Computed values

| compound | symmetry | system | functional | quadrupole coupling eQVzz/h of ⁶⁹Ga [MHz] | field-gradient asymmetry η | net spin on the atom (in its Voronoi cell) [electrons] | net s spin on the atom (in its PAW sphere) [electrons] | net p spin on the atom (in its PAW sphere) [electrons] | net d spin on the atom (in its PAW sphere) [electrons] |
|---|---|---|---|---|---|---|---|---|---|
| wurtzite gallium nitride | #186 | iron–germanium complex (Fe$_{\mathrm{Ga}}$–Ge$_{\mathrm{Ga}}$), charge 0, spin 2, about C1 symmetry, nucleus: Ga with 4 N at 1.91 to 1.96 Å, 3.19 Å from the atom with the most spin | HSE06 hybrid DFT | -10.4 | 0.31 | 0.006 | 0.002 | 0.003 | 0.002 |